DFT results

diindium tritelluride (In2Te3) [I41md] by r²SCAN => computed band gap 1.62 eV; vs experimental value: In2Te3 (α, F-43m): band gap 1.2 eV (0 K)
face-centered cubic ruthenium metal, (111)-plane biaxial strain: -1% by r²SCAN => computed band gap 0.00 eV; vs experimental value: unstrained Ru (hexagonal, P63/mmc): band gap 0 eV (a metal, no gap)
rock salt yttrium mononitride [Fm-3m], (111)-plane biaxial strain: -1% by RS-DDH => computed band gap 0.81 eV; vs experimental value: unstrained YN (Fm-3m): band gap 1.5 eV
MnCoPd2Ni8 [P-1], +0.8% biaxial strain in the (001) plane by HSE => computed band gap 0.00 eV
MgHg2S2Se [I4mm] by r²SCAN => computed band gap 0.00 eV
Ag2CuIn [P3m1], at 4 GPa by WC => computed band gap 0.00 eV
C12H12Br4CuN2 [P-1], at 2 GPa by HSE06+D3(BJ) => computed band gap 0.00 eV
SSe9Sn3Ti2 [P3m1], fixed Sn3Zr2SSe9 cell by GW (G0W0@HSE06) => computed band gap 1.06 eV
Ba2Fe3O5 [Immm] by r²SCAN => computed band gap 0.00 eV
Hg3Pb2SeTe4 [Immm] by HSE => computed band gap 0.00 eV
Sn3Ge3Se5Te [P4mm], +1.6% biaxial strain in the (001) plane, other dimensions held by GW (G0W0@r²SCAN) => computed band gap 0.52 eV
HgS2Sn4Te3 [I4/mmm] by OFR2 => computed band gap 0.00 eV
BiS4Tl2Y [P2/m] by AM05 => computed band gap 0.74 eV
C22H24Se4 [P-1], fixed C22H24S4 cell by r²SCAN+D3(BJ) => computed band gap 1.49 eV
Al4C2SSe [I-4] by r²SCAN => computed band gap 1.87 eV
CdAs2 [I4122], -1% biaxial strain in the (110) plane by r²SCAN => computed band gap 0.66 eV; vs experimental value: unstrained CdAs2 (I4122): band gap 1.0 eV (approximate value, crystalline)
Fe7Ni [I4/mmm] by HSE => computed band gap 0.00 eV
Cd8SeTe7 [Pmm2] by HSE => computed band gap 1.38 eV
GeSeSnTe [P63mc] by HSE => computed band gap 0.94 eV
CaAlCuS3 [Cmcm] by HSE => computed band gap 2.21 eV
AsCaNSr2 [P4/mmm] by HSE => computed band gap 0.94 eV
Ge3SbO4F3 [R3] by r²SCAN+rVV10 => computed band gap 2.88 eV
Al7Mo6 [R-3m], +2% [0001] uniaxial strain by HSE => computed band gap 0.00 eV
PPdRu [F-43m] by PBEsol+DMFT => computed band gap 0.00 eV